Q: What does DFT-PBE give for orthorhombic WMoN2 (Pmm2, No. 25)?
A: The density of states within about 0.4 eV of the Fermi level is 0.536 states/eV per atom, the shear modulus (Hill average) is 131.0 GPa and the Young's modulus (Hill average) is 349.9 GPa.

Q: What does DFT-PBE give for monoclinic NbW (Pm, No. 6)?
A: The density of states within about 0.4 eV of the Fermi level is 0.674 states/eV per atom.

Q: What does DFT-r2SCAN give for a neutral vacant hafnium site in hexagonal HfZr (P-6m2, No. 187) (36-atom simulation cell)?
A: The density of states within about 0.4 eV of the Fermi level is 0.898 states/eV per atom.

Task: estimate the DFT-r2SCAN result for ruthenium substituting for iron (next to 8 Fe and 4 Pt) in tetragonal Fe6PtPd (P4/mmm, No. 123) (x_Ru = 16.7%).
Answer: density of states within about 0.4 eV of the Fermi level 0.960 states/eV per atom, spin polarisation near the Fermi level -34.98 %, net spin moment of the cell 16.19 μB and largest spin moment on one atom 2.981 μB